Task: estimate the DFT (r2SCAN) result for Cu3Se2Cl (space group Cc).
Answer: volume 20 Å³ per atom